| crystal | space group | theory | v_L (polycrystal) [km s⁻¹] | polycrystalline transverse sound velocity [km s⁻¹] | Debye characteristic temperature from elastic data [K] |
|---|---|---|---|---|---|
| tetragonal intermetallic Sc3IrRuTl | I4/mmm | PBEsol | 4.554 | 2.527 | 319.0 |
| monoclinic Cd2Mg2SeTe5Zn2 | Pm | PBEsol | 3.529 | 1.727 | 184.7 |
| trigonal indium gallium arsenide (InGa5As6) | P31m | PET-OMat-S (machine-learned potential) | 4.438 | 2.575 | 291.9 |
| tetragonal ordered Ba0.5Sr0.5Cu2O2 | I-4m2 | PBEsol | 4.367 | 2.046 | 276.5 |